With r2SCAN+rVV10, we obtain for triclinic C16H14N2O4S [#2] an electron occupation of the 2p subshell per nitrogen atom of 3.5, a centre of gravity of the occupied N 2p states with respect to the top of the valence band of -5.42 eV, an electron occupation of the 3p subshell per sulfur atom of 1.5 and a centre of gravity of the occupied S 3p states with respect to the top of the valence band of -7.33 eV.
With r2SCAN, we obtain for orthorhombic Hf5In6Ti [#71] an electron occupation of the 5d subshell per hafnium atom of 3.1, a Hf 5d-band center vs. E_F (occupied states) of -1.81 eV, an electron occupation of the 3d subshell per titanium atom of 2.8, a Ti 3d-band center vs. E_F (occupied states) of -1.25 eV, an electron occupation of the 5s subshell per indium atom of 1.0 and an In 5s-band center vs. E_F (occupied states) of -6.38 eV.
Calculations on tetragonal Bi4InLa2 [#115] with r2SCAN+rVV10 yield an electron occupation of the 5d subshell per lanthanum atom of 2.1, an electron occupation of the 4f subshell per lanthanum atom of 0.2, a La 4f-band center vs. E_F (occupied states) of -1.63 eV, an electron occupation of the 5s subshell per indium atom of 1.2, an In 5s-band center vs. E_F (occupied states) of -6.31 eV and an electron occupation of the 5p subshell per indium atom of 1.9.
Calculations on tetragonal B2CrFe5Sc2 [#90] with r2SCAN yield an electron occupation of the 2p subshell per boron atom of 2.9 and a B 2p-band center vs. E_F (occupied states) of -3.59 eV.
With r2SCAN, we obtain for CaFeIrP2 [I-4m2] an electron occupation of the 3d subshell per iron atom of 7.0, a Fe 3d-band center vs. E_F (occupied states) of -2.41 eV, an electron occupation of the 5d subshell per iridium atom of 8.1, an Ir 5d-band center vs. E_F (occupied states) of -3.94 eV, an electron occupation of the 3p subshell per phosphorus atom of 3.8 and a P 3p-band center vs. E_F (occupied states) of -5.19 eV.
Calculations on CaPdCu2Ga4 [R-3m] with r2SCAN yield an electron occupation of the 4p subshell per gallium atom of 2.4 and a Ga 4p-band center vs. E_F (occupied states) of -3.39 eV.
Calculations on orthorhombic CsHgSe3Y [#63] with r2SCAN+rVV10 yield an electron occupation of the 5p subshell per cesium atom of 6.0, a centre of gravity of the occupied Cs 5p states with respect to the top of the valence band of -8.12 eV, an electron occupation of the 4d subshell per yttrium atom of 1.8, an electron occupation of the 5d subshell per mercury atom of 9.9, a centre of gravity of the occupied Hg 5d states with respect to the top of the valence band of -6.71 eV and an electron occupation of the 4p subshell per selenium atom of 4.9.
With r2SCAN, we obtain for Sc4Pd2In5 [P2/m] an electron occupation of the 3d subshell per scandium atom of 1.8, a Sc 3d-band center vs. E_F (occupied states) of -1.95 eV, an electron occupation of the 4d subshell per palladium atom of 9.2, a Pd 4d-band center vs. E_F (occupied states) of -3.75 eV, an electron occupation of the 5s subshell per indium atom of 1.2 and an In 5s-band center vs. E_F (occupied states) of -5.64 eV.
Calculations on orthorhombic Hf2NZr [#65] with r2SCAN yield an electron occupation of the 5d subshell per hafnium atom of 2.9, a Hf 5d-band center vs. E_F (occupied states) of -1.92 eV, an electron occupation of the 4d subshell per zirconium atom of 2.8, a Zr 4d-band center vs. E_F (occupied states) of -1.52 eV, an electron occupation of the 2p subshell per nitrogen atom of 4.1 and a N 2p-band center vs. E_F (occupied states) of -5.03 eV.
Calculations on monoclinic CoPt8W2 [#12] with r2SCAN yield an electron occupation of the 5d subshell per tungsten atom of 4.8, a W 5d-band center vs. E_F (occupied states) of -3.54 eV, an electron occupation of the 3d subshell per cobalt atom of 7.6, a Co 3d-band center vs. E_F (occupied states) of -2.63 eV, an electron occupation of the 5d subshell per platinum atom of 8.9 and a Pt 5d-band center vs. E_F (occupied states) of -3.87 eV.
Calculations on tetragonal ordered Ni3Sn0.2Ge0.8 [#123] with r2SCAN yield an electron occupation of the 4s subshell per germanium atom of 1.5, a Ge 4s-band center vs. E_F (occupied states) of -9.79 eV, an electron occupation of the 4p subshell per germanium atom of 3.0 and a Ge 4p-band center vs. E_F (occupied states) of -4.94 eV.
With r2SCAN, we obtain for hexagonal MgSb2Sc6 [#189] an electron occupation of the 3d subshell per scandium atom of 1.9, a Sc 3d-band center vs. E_F (occupied states) of -1.17 eV, an electron occupation of the 5s subshell per antimony atom of 1.6, a Sb 5s-band center vs. E_F (occupied states) of -9.97 eV, an electron occupation of the 5p subshell per antimony atom of 4.0 and a Sb 5p-band center vs. E_F (occupied states) of -3.25 eV.
With r2SCAN+U, we obtain for triclinic Cr3Li4O12V3 [#2] an electron occupation of the 3d subshell per chromium atom of 4.1, a centre of gravity of the occupied Cr 3d states with respect to the top of the valence band of -2.75 eV, an electron occupation of the 3d subshell per vanadium atom of 3.0, a centre of gravity of the occupied V 3d states with respect to the top of the valence band of -3.41 eV, an electron occupation of the 2p subshell per oxygen atom of 5.0 and a centre of gravity of the occupied O 2p states with respect to the top of the valence band of -4.10 eV.
Calculations on TaCuGe [Pnma] with r2SCAN yield an electron occupation of the 5d subshell per tantalum atom of 4.2, a Ta 5d-band center vs. E_F (occupied states) of -2.91 eV, an electron occupation of the 3d subshell per copper atom of 9.7, a Cu 3d-band center vs. E_F (occupied states) of -4.25 eV, an electron occupation of the 4s subshell per germanium atom of 1.3 and a Ge 4s-band center vs. E_F (occupied states) of -10.45 eV.
With r2SCAN, we obtain for tetragonal Al4AuCu3Y2 [#115] an electron occupation of the 4d subshell per yttrium atom of 2.2, an Y 4d-band center vs. E_F (occupied states) of -2.11 eV, an electron occupation of the 3d subshell per copper atom of 9.7, a Cu 3d-band center vs. E_F (occupied states) of -3.53 eV, an electron occupation of the 5d subshell per gold atom of 9.6 and an Au 5d-band center vs. E_F (occupied states) of -5.65 eV.
Calculations on tetragonal CaCs2O7U2 [#139] with r2SCAN+U yield an electron occupation of the 2p subshell per oxygen atom of 4.8 and a centre of gravity of the occupied O 2p states with respect to the top of the valence band of -2.95 eV.
With r2SCAN, we obtain for monoclinic Ba2O4SrY [#10] an electron occupation of the 5p subshell per barium atom of 5.8, a Ba 5p-band center vs. E_F (occupied states) of -14.22 eV, an electron occupation of the 4d subshell per yttrium atom of 1.3, an Y 4d-band center vs. E_F (occupied states) of -4.71 eV, an electron occupation of the 2p subshell per oxygen atom of 5.2 and an O 2p-band center vs. E_F (occupied states) of -4.48 eV.
With r2SCAN+rVV10, we obtain for monoclinic CeCs2P2S7 [#5] an electron occupation of the 5p subshell per cesium atom of 6.0, a centre of gravity of the occupied Cs 5p states with respect to the top of the valence band of -8.56 eV, an electron occupation of the 5d subshell per cerium atom of 1.7, an electron occupation of the 4f subshell per cerium atom of 1.2, a centre of gravity of the occupied Ce 4f states with respect to the top of the valence band of -0.23 eV and an electron occupation of the 3p subshell per phosphorus atom of 2.8.
With r2SCAN, we obtain for YNiGe2 [Cmcm] an electron occupation of the 4d subshell per yttrium atom of 2.2, an Y 4d-band center vs. E_F (occupied states) of -2.85 eV, an electron occupation of the 3d subshell per nickel atom of 8.9, a Ni 3d-band center vs. E_F (occupied states) of -2.44 eV, an electron occupation of the 4s subshell per germanium atom of 1.4 and a Ge 4s-band center vs. E_F (occupied states) of -9.30 eV.
Calculations on Cs2RbSrBr5 [Immm] with r2SCAN+rVV10 yield an electron occupation of the 5p subshell per cesium atom of 6.0, a centre of gravity of the occupied Cs 5p states with respect to the top of the valence band of -6.76 eV, an electron occupation of the 4p subshell per rubidium atom of 6.0, a centre of gravity of the occupied Rb 4p states with respect to the top of the valence band of -10.05 eV, an electron occupation of the 4p subshell per bromine atom of 5.8 and a centre of gravity of the occupied Br 4p states with respect to the top of the valence band of -0.93 eV.
Calculations on NaGe3SbTe5 [R3m] with r2SCAN+rVV10 yield an electron occupation of the 4s subshell per germanium atom of 1.9, a centre of gravity of the occupied Ge 4s states with respect to the top of the valence band of -7.27 eV, an electron occupation of the 4p subshell per germanium atom of 2.2, an electron occupation of the 5s subshell per antimony atom of 1.9, a centre of gravity of the occupied Sb 5s states with respect to the top of the valence band of -8.73 eV and an electron occupation of the 5p subshell per antimony atom of 2.7.
Calculations on Sc6Ag2CO [Fm-3m] with r2SCAN yield an electron occupation of the 2p subshell per oxygen atom of 5.0 and an O 2p-band center vs. E_F (occupied states) of -6.65 eV.
With r2SCAN, we obtain for Ag4Au2Ga [Cmmm] an electron occupation of the 4d subshell per silver atom of 9.9, an Ag 4d-band center vs. E_F (occupied states) of -4.69 eV, an electron occupation of the 5d subshell per gold atom of 9.7, an Au 5d-band center vs. E_F (occupied states) of -4.90 eV, an electron occupation of the 4s subshell per gallium atom of 1.5 and a Ga 4s-band center vs. E_F (occupied states) of -6.83 eV.
Calculations on YRh2Pt3 [Cmmm] with r2SCAN yield an electron occupation of the 4d subshell per yttrium atom of 1.9, an Y 4d-band center vs. E_F (occupied states) of -2.90 eV, an electron occupation of the 5d subshell per platinum atom of 8.9, a Pt 5d-band center vs. E_F (occupied states) of -3.47 eV, an electron occupation of the 4d subshell per rhodium atom of 8.3 and a Rh 4d-band center vs. E_F (occupied states) of -2.54 eV.